Calculated properties

At the GGA-PBEsol level, a neutral Cd-on-Zn antisite defect (site 2 of 4) in CdZn$_{2}$O$_{3}$ [No. 8] (36-atom simulation cell) shows a mean outward shift of the defect site's first shell of neighbours of 0.189 Å and a largest shift of a host atom of 0.210 Å.
At the GGA-PBE level, a neutral Se-site vacancy in HgCdSeTe [No. 25] (32-atom simulation cell) shows a mean outward shift of the defect site's first shell of neighbours of -0.088 Å and a largest shift of a host atom of 2.220 Å.
At the GGA-PBEsol level, a neutral Ti-site vacancy in pyrophanite (manganese(II) titanate) [No. 148] (40-atom simulation cell) shows a mean outward shift of the defect site's first shell of neighbours of 0.240 Å and a largest shift of a host atom of 0.309 Å.
According to r²SCAN, a neutral Bi-site vacancy in C15 CsBi$_{2}$ (24-atom simulation cell) has a mean outward shift of the defect site's first shell of neighbours of 0.123 Å and a largest shift of a host atom of 0.175 Å.
According to PBE+D3(BJ), a neutral Ge-site vacancy (next to 1 Cd and 3 Ge) in CdSnGe$_{2}$Te$_{2}$ [No. 160] (24-atom simulation cell) has a mean outward shift of the defect site's first shell of neighbours of -0.466 Å and a largest shift of a host atom of 0.649 Å.
At the GGA-PBE level, a neutral C-on-Si antisite defect (next to 4 Si) in Si$_{7}$C [No. 215] (32-atom simulation cell) shows a mean outward shift of the defect site's first shell of neighbours of -0.323 Å and a largest shift of a host atom of 0.327 Å.
According to r²SCAN, a neutral S-site vacancy (site 1 of 4) in K$_{2}$Sb$_{4}$S$_{7}$ [No. 15] (26-atom simulation cell) has a mean outward shift of the defect site's first shell of neighbours of -0.295 Å and a largest shift of a host atom of 0.565 Å.
At the rev-vdW-DF2 level, a neutral Cr-on-Ta antisite defect in CrTaS$_{4}$ [No. 187] (24-atom simulation cell) shows a mean outward shift of the defect site's first shell of neighbours of -0.093 Å and a largest shift of a host atom of 0.093 Å.